First-principles data

| compound | symmetry | system | functional | remark | result | measured |
|---|---|---|---|---|---|---|
| HfZrTa₄Mo₂C₆ | Pm, #6 | (010) biaxial strain, ε = +1.5% | HSE12s | - | calculated Eg 0.00 eV | - |
| LaCr₂Si₂ | I4/mmm, #139 | - | hybrid DFT (HSE06) | not the ground state; doubtful | net magnetization 1.27 μB/atom | - |
| Sc₂OsCu | P4/mmm, #123 | - | DFT (r2SCAN) | - | bulk modulus 122 GPa | - |
| BeTe | F4̄3m, #216 | - | hybrid DFT (HSE06) | - | calculated smallest valence-to-conduction band gap at the same k-point 4.469 eV | smallest direct gap 4.2 eV |
| Ti₂MoAl₃ | Cmmm, #65 | - | hybrid DFT (HSE06) | - | electronic density of states near the Fermi level (within about 0.2 eV) 0.509 states/eV per atom | - |
| W₃Co₄Ag | P3m1, #156 | - | EAM (force field) | - | lowest zone-center optical phonon frequency (negative if imaginary) 34.03 cm⁻¹ | - |
| AuBiTe | C2/c, #15 | - | PBEsol0 | - | calculated Eg 0.89 eV | - |
| TiPt₂Al₅ | P2/m, #10 | - | r2SCAN+rVV10 | - | calculated Eg 0.00 eV | - |